Calculated properties

Si guest atoms at the symmetric (11-21)[1-100] tilt boundary of hcp Ru, replacing Ru, 4.77 solute atoms per nm² by PBEsol + Landauer transport (remark: the same calculation in r2SCAN missed its lab check on pure metals' clean boundaries; the solute changed the boundary's structure; may not be converged) → specific resistance added to the clean boundary's 0.305 fΩ m², specific resistance 0.703 fΩ m², mean electron reflection probability 52.4 %, Landauer conductance per area 0.7455 ×10¹⁵ S/m²
C at the Σ9 (114)[1-10] symmetric tilt grain boundary in bcc Mo, interstitial, 1.19 solute atoms/nm² by PBEsol + Landauer transport (remark: the same calculation in r2SCAN missed its lab check on pure metals' clean boundaries) → specific resistance added to the clean boundary's -0.013 fΩ m², specific resistance 0.828 fΩ m², mean electron reflection probability 51.3 %, Landauer conductance per area 0.6190 ×10¹⁵ S/m²
Σ7 (321) symmetric tilt boundary about [-111] in CsCl-type NiAl with silicon in place of aluminum, 1.09 solute atoms/nm² by LAK + Landauer transport (remark: the same calculation in r2SCAN missed its lab check on pure metals' clean boundaries; may not be converged) → specific resistance added to the clean boundary's 0.031 fΩ m², specific resistance 0.822 fΩ m², mean electron reflection probability 46.1 %, Landauer conductance per area 0.5613 ×10¹⁵ S/m²
Sc at the Σ11 (113)[1-10] symmetric tilt grain boundary in fcc Rh, substituting for Rh, 2.78 solute atoms per nm² by LAK + Landauer transport (remark: the same calculation in r2SCAN missed its lab check on pure metals' clean boundaries; may not be converged) → specific resistance added to the clean boundary's 0.168 fΩ m², specific resistance 0.354 fΩ m², mean electron reflection probability 45.8 %, Landauer conductance per area 1.294 ×10¹⁵ S/m²
interstitial N at the Σ3 (112)[1-10] symmetric tilt grain boundary in CsCl-type RuAl, 2.29 solute atoms/nm² by r2SCAN + Landauer transport (remark: this method missed its lab check on pure metals' clean boundaries) → specific resistance added to the clean boundary's 0.288 fΩ m², specific resistance 0.943 fΩ m², mean electron reflection probability 56.3 %, Landauer conductance per area 0.5973 ×10¹⁵ S/m²
C at the Σ27 (115)[1-10] symmetric tilt grain boundary in fcc Cu, interstitial, 3.01 solute atoms per nm² by LAK + Landauer transport (remark: the same calculation in r2SCAN missed its lab check on pure metals' clean boundaries; may depend on the cell's size; the solute changed the boundary's structure; may not be converged) → specific resistance added to the clean boundary's 0.245 fΩ m², specific resistance 0.369 fΩ m², mean electron reflection probability 29.4 %, Landauer conductance per area 0.7957 ×10¹⁵ S/m²
Si impurity in a Σ3 [1-10](112) symmetric tilt boundary of FCC Al, replacing Al, 1.28 solute atoms per nm² by LAK + Landauer transport (remark: the same calculation in r2SCAN missed its lab check on pure metals' clean boundaries; the solute changed the boundary's structure; may not be converged) → specific resistance added to the clean boundary's -0.024 fΩ m², specific resistance 0.327 fΩ m², mean electron reflection probability 31.2 %, Landauer conductance per area 0.9551 ×10¹⁵ S/m²
Σ5 (310)[001] symmetric tilt grain boundary of Cu3Au-type Al3Sc with substitutional S on Al sites, 1.89 solute atoms/nm² by PBEsol + Landauer transport (remark: the same calculation in r2SCAN missed its lab check on pure metals' clean boundaries; may not be converged) → specific resistance added to the clean boundary's 0.47 fΩ m², specific resistance 2.23 fΩ m², mean electron reflection probability 56.4 %, Landauer conductance per area 0.2532 ×10¹⁵ S/m²
Cl at the Σ9 symmetric tilt GB in fcc Ir with boundary plane (221) and tilt axis [1-10], replacing Ir, 1.13 solute atoms per nm² by r2SCAN + Landauer transport (remark: this method missed its lab check on pure metals' clean boundaries; may not be converged) → specific resistance added to the clean boundary's 0.047 fΩ m², specific resistance 0.681 fΩ m², mean electron reflection probability 57.1 %, Landauer conductance per area 0.8389 ×10¹⁵ S/m²
Mo on the Si site at the (110) twin boundary in MnP-type NiSi, 1.47 solute atoms/nm² by PBEsol + Landauer transport (remark: the same calculation in r2SCAN missed its lab check on pure metals' clean boundaries; may not be converged) → specific resistance added to the clean boundary's 0.49 fΩ m², specific resistance 1.64 fΩ m², mean electron reflection probability 50.3 %, Landauer conductance per area 0.3070 ×10¹⁵ S/m²
interstitial F at the Σ9 (221)[1-10] symmetric tilt grain boundary in fluorite CoSi2, 2.36 solute atoms/nm² by LAK + Landauer transport (remark: the same calculation in r2SCAN missed its lab check on pure metals' clean boundaries; the solute changed the boundary's structure; may not be converged) → specific resistance added to the clean boundary's 0.030 fΩ m², specific resistance 2.09 fΩ m², mean electron reflection probability 62.8 %, Landauer conductance per area 0.3004 ×10¹⁵ S/m²
θ-CuAl2 (101)[010] symmetric tilt grain boundary with P replacing Cu, 4.34 solute atoms/nm² by r2SCAN + Landauer transport (remark: this method missed its lab check on pure metals' clean boundaries; a lower structure of the clean boundary exists; the solute hardly binds there; the solute's site lies off the boundary plane; the solute changed the boundary's structure; may not be converged) → specific resistance added to the clean boundary's 0.374 fΩ m², specific resistance 1.04 fΩ m², mean electron reflection probability 50.5 %, Landauer conductance per area 0.4839 ×10¹⁵ S/m²